First-principles data

With hybrid DFT (HSE06), we obtain for Na2LaBiSe3S (space group Pm) (remark: doubtful: it includes the strain energy of another functional's geometry) an energy of mixing ΔE_mix (reference states: Na2LaBiS4 and Na2LaBiSe4, both in space group P2/m) of 9.845 meV/atom.